HSE06 hybrid DFT run on monoclinic hafnia in P2₁/c, pair made of a vacancy on the oxygen sublattice and niobium replacing hafnium (V(O)–Nb(Hf)), charge +2, spin 1/2, on the O site with 3 Hf at a mean 2.08 Å, about C1 symmetry, nucleus: O with 1 Nb at 2.07 Å and 3 Hf at 2.17 to 2.36 Å, 2.07 Å from the atom with the most spin finished: oxygen-17 hyperfine interaction tensor eigenvalue closest to zero = 1.87 MHz, ¹⁷O HFC principal value Aii (second largest in magnitude) = 3.47 MHz, ¹⁷O principal hyperfine coupling constant (largest in magnitude) = -16.8 MHz, core-polarization contribution to the ¹⁷O isotropic hyperfine coupling constant = 3.57 MHz